Computed values

Formula & Case & Theory & Result \\
\hline
aqueous [Al(HP2O7)(OH)(H2O)3]⁻ & octahedral, singlet, ligand bound by 2 phosphoryl O, protonated at phosphoryl O; ligand, in any protonation state: pyrophosphate & ωB97M-V/SMD//B3LYP-D4 with no outer waters & IAO net charge q(Al) 1.44 e; IAO fragment charge of the HP$_{2}$O$_{7}$ ligand -2.40 e; OH ligand charge (IAO) -0.54 e; mean IAO charge of the aqua ligands 0.17 e; maximum hydrogen IAO charge 0.447 e \\
[Al(C$_{2}$H$_{4}$NO$_{2}$)$_{2}$(H$_{2}$O)$_{2}$]+ in aqueous media & octahedral, singlet, ligand bound by 2 amine N and 2 carboxyl O; ligand, in any protonation state: glycinate & ωB97M-V/SMD//B3LYP-D4 with no outer waters & IAO net charge q(Al) 1.46 e; mean intrinsic atomic orbital charge per glycinate ligand -0.45 e; mean IAO charge of the aqua ligands 0.22 e; maximum hydrogen IAO charge 0.451 e \\
[Al(C$_{6}$H$_{6}$NO$_{6}$)(H$_{2}$O)$_{2}$] (solvent: water) & octahedral, singlet, ligand bound by 1 amine N and 3 carboxyl O; ligand, in any protonation state: nitrilotriacetate & ωB97M-V/SMD//B3LYP-D4 with no outer waters & IAO net charge q(Al) 1.45 e; intrinsic atomic orbital charge on the nitrilotriacetate ligand -1.89 e; mean IAO charge of the aqua ligands 0.22 e; maximum hydrogen IAO charge 0.457 e \\
[Al(C$_{5}$H$_{9}$NO$_{2}$)(OH)(H$_{2}$O)$_{4}$]2+ cation in aqueous media & octahedral, singlet, ligand bound by 1 carboxyl O, protonated at amine N; ligand, in any protonation state: L-prolinate & ωB97M-V/SMD//B3LYP-D4 with no outer waters & IAO net charge q(Al) 1.50 e; intrinsic atomic orbital charge on the L-prolinate ligand 0.37 e; mean IAO charge of the aqua ligands 0.19 e; OH ligand charge (IAO) -0.62 e; maximum hydrogen IAO charge 0.449 e \\
[Al(HO$_{2}$)$_{2}$(H$_{2}$O)$_{4}$]+ in aqueous media & octahedral, singlet, ligand bound by 2 O, protonated at O ×2; ligand, in any protonation state: peroxide & ωB97M-V/SMD//B3LYP-D4 with no outer waters & IAO net charge q(Al) 1.48 e; mean IAO partial charge per coordinated HO$_{2}$ -0.61 e; mean IAO charge of the aqua ligands 0.18 e; maximum hydrogen IAO charge 0.448 e \\
[Al(C$_{5}$H$_{7}$O$_{2}$)(OH)(H$_{2}$O)$_{3}$]+ in aqueous media & octahedral, singlet, ligand bound by 2 carbonyl O; ligand, in any protonation state: acetylacetonate & ωB97M-V/SMD//B3LYP-D4 with no outer waters & IAO net charge q(Al) 1.47 e; intrinsic atomic orbital charge on the acetylacetonate ligand -0.43 e; mean IAO charge of the aqua ligands 0.20 e; OH ligand charge (IAO) -0.63 e; maximum hydrogen IAO charge 0.445 e \\
[AlF(OH)(H$_{2}$O)$_{4}$]+ in aqueous media & singlet with an octahedral ligand arrangement & ωB97M-V/SMD//B3LYP-D4 with no outer waters & IAO net charge q(Al) 1.53 e; IAO atomic charge of the fluorine ligand -0.70 e; OH ligand charge (IAO) -0.63 e; mean IAO charge of the aqua ligands 0.20 e; maximum hydrogen IAO charge 0.446 e \\
[Al(C$_{3}$H$_{2}$O$_{4}$)(OH)(H$_{2}$O)$_{3}$] (solvent: water) & octahedral, singlet, ligand bound by 2 carboxyl O; ligand, in any protonation state: malonate & ωB97M-V/SMD//B3LYP-D4 with no outer waters & IAO net charge q(Al) 1.46 e; intrinsic atomic orbital charge on the malonate ligand -1.41 e; mean IAO charge of the aqua ligands 0.19 e; OH ligand charge (IAO) -0.63 e; maximum hydrogen IAO charge 0.443 e \\
[Al(OH)$_{3}$(H$_{2}$O)$_{2}$] (solvent: water) & trigonal-bipyramidal coordination, total spin 0 & ωB97M-V/SMD//B3LYP-D4 with no outer waters & IAO net charge q(Al) 1.49 e; IAO group charge averaged over the hydroxide ligands -0.62 e; mean IAO charge of the aqua ligands 0.18 e; maximum hydrogen IAO charge 0.440 e \\
aqueous [Al(C2H3O3)(H2O)4]²⁺ & octahedral, singlet, ligand bound by 1 alcohol OH and 1 carboxyl O, protonated at coordinated alcohol O; ligand, in any protonation state: glycolate & ωB97M-V/SMD//B3LYP-D4 with no outer waters & IAO net charge q(Al) 1.55 e; intrinsic atomic orbital charge on the glycolate ligand -0.46 e; mean IAO charge of the aqua ligands 0.23 e; maximum hydrogen IAO charge 0.463 e \\
[Al(C$_{6}$H$_{6}$O$_{7}$)(H$_{2}$O)$_{3}$]+ in aqueous media & octahedral, singlet, ligand bound by 1 alcohol OH and 2 carboxyl O, protonated at carboxyl O and coordinated alcohol O; ligand, in any protonation state: citrate & ωB97M-V/SMD//B3LYP-D4 with no outer waters & IAO net charge q(Al) 1.50 e; intrinsic atomic orbital charge on the citrate ligand -1.17 e; mean IAO charge of the aqua ligands 0.22 e; maximum hydrogen IAO charge 0.459 e \\